When Se substituting for S in a sheet of ZrS2 (3.12% Se) is calculated with optB86b-vdW, the ionization potential is 6.54 eV.
When a sheet of SrCaI4 (space group P2/m) (1L) is calculated with HISS+SOC, the ionization potential is 7.50 eV.
We ran r²SCAN on MgZn2Te3(100) surface (space group I-4m2) (10.9-Å-thick slab) and found that its ionization potential is 5.61 eV.
We ran r²SCAN on the (110) surface of half-Heusler TiIrAs (space group F-43m) (4.2 Å film) and found that its ionization potential is 4.10 eV.
We ran HSE06 on Pb3CdSnS5(11-20) surface (space group R3m) (8.2-Å-thick slab) and found that its ionization potential is 5.04 eV.
When CsPbCl2Br(100) surface (space group P4/mbm) (7.7-Å-thick slab) is calculated with HSE06, the ionization potential is 6.51 eV.
We ran r²SCAN+rVV10+SOC on YAgSe2(001) surface (space group P212121) (6.8-Å-thick slab) and found that its ionization potential is 6.51 eV.
When a sheet of Zr4SnSe10 (space group C2/m) (1L) is calculated with r²SCAN+D3(BJ), the ionization potential is 6.07 eV.
When the (11-20) surface of KYO2 (space group P63/mmc) (3.4 Å film) is calculated with PBEsol, the ionization potential is 3.86 eV.
We ran HSE06 on BaSnNb2O8(100) surface (space group C2/m) (13.5-Å-thick slab) and found that its ionization potential is 6.88 eV.
We ran rVV10 on gamma-CuI(110) surface (space group F-43m) (12.6-Å-thick slab) and found that its ionization potential is 4.76 eV. Experiment gives CuI (F-43m) an ionisation energy of 5.2 eV.
We ran PBEsol+D3(BJ) on Al2Si2O7(010) surface (space group P21/c) (4.7-Å-thick slab) and found that its ionization potential is 7.36 eV.
When W2MoSiC4(11-20) surface (space group P3m1) (4.7-Å-thick slab) is calculated with LDA, the ionization potential is 4.91 eV.
When the (100) surface of Ga5P3As2 (space group Imm2) (3.9 Å film) is calculated with HISS, the ionization potential is 6.19 eV.
We ran mBEEF on the (11-20) surface of SrCa2N2 (space group P-3m1) (7.9 Å film) and found that its ionization potential is 2.84 eV.
We ran HSE06 on NaClF2(10-10) surface (space group R-3m) (5.4-Å-thick slab) and found that its ionization potential is 7.57 eV.